{"formula": "Ti4IrCu", "sg": "P4/mmm", "xc": "PET-OMat-S (machine-learned potential)", "elastic stiffness constant C44 [GPa]": 98.09, "Voigt-Reuss-Hill Poisson ratio ν_VRH": 0.293, "longitudinal sound speed in the polycrystalline material [km s⁻¹]": 5.406, "transverse elastic wave velocity in the polycrystal [km s⁻¹]": 2.927, "Debye temperature derived from elastic moduli [K]": 389.8}
{"formula": "CaCuZnAl", "sg": "R3m, rhombohedral", "xc": "PBEsol", "lowest zone-centre optic mode frequency (negative when imaginary) [cm⁻¹]": 117.7, "ρph(300 K) in the ab plane [uOhm cm]": 9.304, "phonon-induced electrical resistivity in the c direction at room temperature [uOhm cm]": 30.22, "electron-phonon coupling constant λ": 0.378, "electron mean free path (EMFP) at room temperature [nm]": 11.22}
{"formula": "SnSi6C", "sg": "P-42m, tetragonal", "xc": "r²SCAN", "unit cell dimension a [Å]": 5.341, "unit cell dimension c [Å]": 5.236, "volumetric mass density [g/cm^3]": 3.327, "mean NN distance [Å]": 2.167, "shortest Sn–X distance (X in the first shell) [Å]": 2.492, "longest Sn–X distance (X = first-shell neighbor) [Å]": 2.492}
{"formula": "CoNi7", "sg": "Fm-3m, cubic", "xc": "EAM (force field)", "compression modulus [GPa]": 180}
{"formula": "YKSe2", "sg": "P-3m1", "xc": "PET-OMat-S+D3(BJ) (machine-learned potential)", "κl,avg (300 K) [W m⁻¹ K⁻¹]": 4.197, "phonon thermal conductivity perpendicular to the c-axis at room temperature [W m⁻¹ K⁻¹]": 5.232, "c-axis lattice thermal conductivity at room temperature [W m⁻¹ K⁻¹]": 2.128, "isotropic average of the lattice thermal conductivity tensor at room temperature in the absence of isotopic disorder [W m⁻¹ K⁻¹]": 4.278}
{"formula": "BaRh2Sn", "sg": "R-3m, rhombohedral", "case": "uniaxial strain ε = -1.5% along [0001]", "xc": "PBEsol", "remark": "without LO-TO splitting", "ω_max(Γ) [cm⁻¹]": 215}
{"formula": "Heusler TiCo2Al", "sg": "Fm-3m, cubic", "case": "+3.6% biaxial (001) strain at constant perpendicular cell length", "xc": "r²SCAN", "remark": "without LO-TO splitting", "ω_max(Γ) [cm⁻¹]": 332}
{"formula": "LaAg2Si2", "sg": "I4/mmm", "xc": "HSE06", "remark": "without LO-TO splitting", "ω_max(Γ) [cm⁻¹]": 437}
{"formula": "Mg2RhAu4", "sg": "I4/mmm", "xc": "PBEsol+DMFT", "long-time d-shell moment in the paramagnet (maximum over sites) [Bohr magnetons]": 0.057, "largest instantaneous d-shell moment m_inst [Bohr magnetons]": 1.058, "quasiparticle mass renormalization": 1.055}
{"formula": "Mo2Ge", "sg": "I4/mmm, tetragonal", "xc": "LDA (VWN)", "D(E) averaged from about 0.2 eV below to about 0.2 eV above EF [states/eV per atom]": 0.672, "average electron speed at the Fermi level [10⁵ m/s]": 4.482}
{"formula": "VCo3Te4", "sg": "P-43m", "xc": "r²SCAN", "enthalpy of formation [eV/atom]": 0.01}
{"formula": "Ni6In2C", "sg": "Fm-3m", "xc": "r²SCAN", "D(E) averaged from about 0.2 eV below to about 0.2 eV above EF [states/eV per atom]": 0.634}